Calculated properties

HSE06//r2SCAN+rVV10 predicts that Br-for-H exchanged 4H-SiC(0001̄) (3.1 per nm²) starting from one H on every top C (cell area 0.98 nm²) (remark: on the hexagonally stacked one of this polytype's two terraces; r2SCAN+rVV10 missed its lab check on level shifts) has a vacuum potential energy step change from the unmodified surface, relative to the deep-slab potential of 1.18 eV.